crystal	system	theory	remark	final-state (screening) contribution to the Al 2p3/2 binding energy shift from the substrate line [eV]
AlN(0001), with three F for every four top Al atoms	surface Al atom (bonded to 3 N, and to C of the adsorbate; 1.7 Å below the adsorbate-free surface's top heavy atom) beside intact adsorbed InMe3, coverage 1.00 per nm²	r2SCAN ΔSCF on r2SCAN+rVV10 geometries	its lab check passed, but had no case like this; the slab has an unscreened polarization field; partly dissociated, with a bond stretched by over 18%; at best metastable, as a reacted form is lower; a bond of the surface opens	0.06